Calculated properties

Task: estimate the r²SCAN ΔSCF on r²SCAN+rVV10 geometries result for a Cl atom (in Cl3Ti; bonded to Ti, and to 2 Zn of the surface) of reacted TiCl4 (split into Cl3Ti (on F, O and Zn) and Cl (on Zn)) on fluorinated wurtzite ZnO(10-10), with 11.9 F per nm² (coverage 0.75 per nm²) (remark: not checked against measurements; the surface is metastable, as it has a lower form; other products may be lower).
Answer: Cl 2p3/2 core-electron binding energy shift (ΔCEBE) relative to Cl bound to Ti in an isolated TiCl₄ molecule -0.02 eV, initial-state contribution to the chlorine 2p3/2 chemical shift from chlorine bonded to titanium in TiCl₄ vapour 1.10 eV and final-state term of ΔBE(Cl 2p3/2) vs. gas-phase TiCl₄ (reference Cl bonded to Ti) -1.12 eV